Simulation summary

| compound | space group | theory | Mn orbital magnetic moment (spin quantization axis along [1 0 −0.81]) [Bohr magnetons] | Mn orbital magnetic moment (spin quantization axis along [1 0 0.81]) [Bohr magnetons] |
|---|---|---|---|---|
| MnPO4 | C2/c | r²SCAN with spin–orbit coupling | -0.023 | -0.005 |